Computed values

Q: What does optB88-vdW//rev-vdW-DF2 give for the reaction Ti(CH3)2Cp2* → Ti(cyclo[CCHCHCHCH])(CH3)2(Cp)* + H* on Si-terminated C49-TiSi2(021) (axes a < c < b) (remark: the same calculation in rev-vdW-DF2 missed its lab check; the barrier may be far too high, as the path may not begin at the reactant's lowest pose)?
A: The activation energy (Ea) relative to the adsorbed reactant state is 1.52 eV and the transition-state energy relative to the gas-phase reactant is 0.21 eV.

Q: What does r2SCAN with semicore states give for an O atom (bonded to 4 In at 2.08 to 2.59 Å) in amorphous indium zinc oxide with an atomic In:Zn ratio of 5:1 (quenched sample no. 1, free of defects) (remark: such values missed their lab check; a learned potential made the glass)?
A: The ¹⁷O quadrupolar coupling constant C_Q is -4.24 MHz.

Q: What does CCSD(T)//ωB97X-D3(BJ) give for the gas-phase dissociative electron attachment e⁻ + CoHF → CoF + H⁻ (remark: not checked against measurements; a ground state's spin is unsure)?
A: The thermodynamic energy threshold E_thr at 0 K is 2.34 eV.

Q: What does ωB97X-D3(BJ) give for gaseous Nb(NtBu)(OH)⁻ (quartet, anion of: (tert-butylimido)(hydroxo)niobium) (remark: a ground state's spin is unsure)?
A: The q_Hirshfeld(Nb) is 0.03 e, the sum of Hirshfeld atomic charges over the N-t-Bu ligand is -0.65 e, the Hirshfeld charge on the hydroxyl group is -0.37 e, the Hirshfeld spin density on Nb is 2.94, the tert-butylimido Hirshfeld spin population is 0.03 and the Hirshfeld spin density on the hydroxide ligand is 0.04.

Task: estimate the TASK on r2SCAN+rVV10 geometries result for tetragonal (P4mm) PbTiO3(001) sandwiched between short-circuited Pt(001) electrodes (17 cation planes thick, ending in PbO, fcc Pt strained to fit the film, abrupt single-domain model, with Ca in place of all the outermost cations at its top interface, at the top electrode) (remark: the same calculation in r2SCAN+rVV10 missed its lab check; carriers spilled into the film in r2SCAN+rVV10, so barriers and fields reflect a pinned band edge, not the interface; includes any change in the interface's bonding).
Answer: change in electron Schottky barrier height on polarization reversal (P away from minus toward the electrode) 2.27 eV

Q: What does DFT-r2SCAN give for the F_O-Na_Zn complex in zincite (zinc monoxide) (in the q = 0 charge state) (remark: such values missed their lab check)?
A: The initial-state O 1s core-level binding energy shift relative to the pristine crystal for an atom 2.7 Å from the defect center is -0.79 eV, the O 1s binding-energy shift from the defect-free crystal in the initial-state approximation (average of 2 atoms 2.8 Å from the defect center) is -0.87 eV, the initial-state O 1s core-level binding energy shift relative to the pristine crystal for an atom 3.0 Å from the defect center is 0.17 eV, the O 1s binding-energy shift from the defect-free crystal in the initial-state approximation (average of 2 atoms 3.3 Å from the defect center) is 0.18 eV, the O 1s binding-energy shift from the defect-free crystal in the initial-state approximation (average of 2 atoms 3.7 Å from the defect center) is 0.20 eV and the O 1s binding-energy shift from the defect-free crystal in the initial-state approximation (average of 2 atoms 4.0 Å from the defect center) is 0.17 eV.

Q: What does PBE0-D3(BJ)//ωB97X-D3(BJ) give for gas-phase negative ion formation via e⁻ + ZnCl(NiPr2) → Zn(NiPr2)⁻ + Cl (remark: not checked against measurements)?
A: The thermodynamic energy threshold E_thr at 0 K is 3.40 eV.

Q: What does DFT-r2SCAN give for an In atom (bonded to 5 O; 3.80 Å from the defect) at an O vacancy holding one H (charge +1; as H on metal; the missing O was bonded to 2 In, 1 Ga and 1 Zn; nearest metals Ga at 1.7 Å, In at 2.1 Å, In at 2.6 Å, Zn at 2.6 Å and Ga at 3.7 Å) in a-InGaZnO (In:Ga:Zn = 1:3:2) (remark: not checked against measurements; a learned potential made the glass; without the cell's charged background, about 0.2 eV higher per unit of positive charge; with the core hole its sign may differ)?
A: The initial-state contribution to the In 1s binding energy shift from the average over In atoms in the defect-free film is 0.07 eV and the initial-state ΔBE(In 1s) vs. the same atom without the defect is -0.01 eV.

Q: What does scalar-relativistic r2SCAN give for a single gas-phase pair of neutral Ru and Ir atoms (lowest state identified, negative values mean the iridium end is negative)?
A: The μ at 0.4 Å separation is -5.29 D, the μ at 0.45 Å separation is 0.35 D, the μ at 0.5 Å separation is -1.73 D, the μ at 0.6 Å separation is 1.22 D, the μ at 0.7 Å separation is 0.61 D and the μ at 0.8 Å separation is -1.38 D.

Q: What does PBE0-D3(BJ)//ωB97X-D3(BJ) give for the gas-phase dissociative electron attachment e⁻ + SnMe3(O2CH) → SnMe2(O2CH)⁻ + CH3 (remark: not checked against measurements)?
A: The thermodynamic energy threshold E_thr at 0 K is 0.67 eV.

Task: estimate the B2GP-PLYP-D3(BJ)//ωB97X-D3(BJ) result for the gas-phase dissociative ionization e⁻ + GaHMe → GaMe⁺ + H + 2 e⁻ (remark: not checked against measurements).
Answer: thermodynamic energy threshold E_thr at 0 K 9.30 eV

Q: What does r2SCAN ΔSCF on r2SCAN+rVV10 geometries give for a C atom (bonded to N and 2 C; C-N 1.37 Å, C-C 1.41 to 1.45 Å) of intact adsorbed benzotriazole on clean RuAl(110) surface (adsorbate coverage of 1.00 per nm²) (remark: its lab check passed, but had no case like this)?
A: The binding energy of the C 1s photoemission line (zero at the Fermi level, calibrated using one measured line) is 284.96 eV.

Task: estimate the TASK result for interstitial hydrogen near the interface of SiO2 with Si0.75Ge0.25(001) pseudomorphically strained to Si (host a-SiO2, depth from interface 1: 5.4 Å, bonded neighbors: 1 O at q = +1, 1 Si at q = -1) (remark: one site in one model; its depth differs with its charge; the same calculation in HSE06 missed its lab check).
Answer: trap energy ET − EV for the +1/-1 transition, with respect to the Si0.75Ge0.25 valence band 0.16 eV

Task: estimate the HISS result for a silicon dangling bond with one oxygen and two silicon neighbors close to the interface of a HfO2/SiO2 bilayer on Si(001) (model 2) (at a depth of 0.6 Å in Si, measured from interface 1 between its upper (001) face and SiO2) (remark: one site in one model; one charge is only metastable; the same calculation in HSE06 failed its lab check).
Answer: (0/-1) charge transition level above the Si VBM 1.45 eV

Q: What does DFT-HSE06 give for Cu on Si's site in zinc-blende SiGe [F-43m] (an ordered alloy, in its lowest form at each charge) (remark: the spin is unsure; it may have changed its form; not checked against measurements)?
A: The defect level E(0/-1) − Ev in the most stable orientation, uniaxially stressed along [110] to -1% strain is 0.288 eV and the defect level E(0/-1) − Ev in the most stable orientation, uniaxially stressed along [110] to +1% strain is 0.285 eV.

Q: What does r2SCAN+rVV10 give for an (100)-oriented 180° domain boundary in polar orthorhombic Hf0.5Zr0.5O2, space group Pca2_1 (with the tetragonal pattern kept and the polar layers in register, cations ordered in planes that alternate along c, at -3% biaxial strain across the polar axis) (remark: not checked against measurements; the cell's two walls differ)?
A: The domain wall formation energy per unit area is 314.1 mJ/m², the rigid-wall hopping barrier for one step, O staying in its cation tetrahedron is 63.1 mJ/m² and the 0 K critical field Ec for uniform domain wall translation without oxygen leaving its cation tetrahedron is 5.0 MV/cm.